Simulation summary

a learned potential predicts that Si<sub>24.7</sub>Al<sub>11</sub>Y<sub>2.3</sub>O<sub>47.1</sub>N<sub>14.9</sub> glass has a mass density of 2.805 g/cm³, an atomic density (N) of 78.30 atoms/nm³ and an average coordination number of the cations of 4.21.
r2SCAN+rVV10 gives Sn<sub>22.1</sub>Ga<sub>10</sub>Al<sub>3.6</sub>O<sub>64.4</sub> glass (remark: a learned potential made the glass) a mass density of 6.059 g/cm³, an elastic modulus of 127 GPa, an average coordination number of the cations of 5.49, an average bond length of 2.006 angstrom and a ΔE<sub>form</sub> of -1.93 eV/atom.
DFT (r2SCAN) predicts that La<sub>23.2</sub>Al<sub>16.8</sub>O<sub>60</sub> glass (remark: a learned potential made the glass) has a zero-frequency dielectric constant of 18.8.
DFT (r2SCAN) gives Si<sub>34.4</sub>B<sub>4.3</sub>O<sub>33.7</sub>N<sub>27.6</sub> glass (remark: a learned potential made the glass) a zero-frequency dielectric constant of 5.95.
r2SCAN+rVV10 predicts that Si<sub>27.6</sub>Ge<sub>4</sub>Al<sub>2</sub>O<sub>66.3</sub> glass (remark: a learned potential made the glass) has a mass density of 2.391 g/cm³, an elastic modulus of 66.6 GPa, an average coordination number of the cations of 3.99, an average bond length of 1.640 angstrom and a ΔE<sub>form</sub> of -2.83 eV/atom.
r2SCAN with HSE06's shift predicts that AsSeS glass (atomic ratio As:Se:S = 31:28:41) (remark: a learned potential made the glass) has a refractive index n at λ = 1550 nm of 2.561.
r2SCAN with HSE06's shift predicts that SnGeTeS glass (atomic ratio Sn:Ge:Te:S = 15:17:53:15) (remark: a learned potential made the glass; this method failed a lab check: Tauc gap, between like materials) has a calculated E<sub>Tauc</sub> of 0.536 eV.
r2SCAN+rVV10 predicts that GeAsSeS glass (atomic ratio Ge:As:Se:S = 48:5:22:25) (remark: a learned potential made the glass) has a mass density of 4.222 g/cm³, an elastic modulus of 33.6 GPa, a mean coordination of 3.01, an average bond length of 2.403 angstrom and a ΔE<sub>form</sub> of -0.129 eV/atom.
r2SCAN with HSE06's shift predicts that amorphous Al44Hf24Si21Y11 oxynitride with 14% N (remark: a learned potential made the glass) has a calculated E<sub>Tauc</sub> of 4.93 eV and a refractive index n at λ = 633 nm of 1.872.
r2SCAN with HSE06's shift predicts that GeAsSe glass (atomic ratio Ge:As:Se = 35:30:35) (remark: a learned potential made the glass; this method failed a lab check: Tauc gap, between like materials) has a calculated E<sub>Tauc</sub> of 0.934 eV.
DFT (r2SCAN) gives glassy CoFeNbB (atomic ratio Co:Fe:Nb:B = 40:29:10:21) (remark: a learned potential made the glass) a mass density of 7.963 g/cm³, a mean coordination of 12.1, an average bond length of 2.477 angstrom and a ΔE<sub>form</sub> of -0.0235 eV/atom.
r2SCAN+rVV10 predicts that Ta<sub>16.2</sub>Lu<sub>10.7</sub>Hf<sub>5.5</sub>O<sub>67.6</sub> glass (remark: a learned potential made the glass) has a mass density of 8.627 g/cm³, an elastic modulus of 112 GPa, an average coordination number of the cations of 6.17, an average bond length of 2.096 angstrom and a ΔE<sub>form</sub> of -3.38 eV/atom.
DFT (r2SCAN) gives amorphous Al56Ca25B19 oxide (remark: a learned potential made the glass) a zero-frequency dielectric constant of 8.19.
r2SCAN with HSE06's shift gives Nb<sub>21.7</sub>Ta<sub>6.9</sub>O<sub>71.4</sub> glass (remark: a learned potential made the glass) a calculated E<sub>Tauc</sub> of 4.15 eV.
r2SCAN+rVV10 gives SbTeS glass (atomic ratio Sb:Te:S = 5:87:8) (remark: a learned potential made the glass) a mass density of 5.608 g/cm³, an elastic modulus of 19.8 GPa, a mean coordination of 2.35, an average bond length of 2.824 angstrom and a ΔE<sub>form</sub> of 0.101 eV/atom.
DFT (r2SCAN) predicts that glassy CoFeB (atomic ratio Co:Fe:B = 42:39:19) (remark: a learned potential made the glass) has a mass density of 7.869 g/cm³, a mean coordination of 12.2, an average bond length of 2.446 angstrom and a ΔE<sub>form</sub> of 0.00977 eV/atom.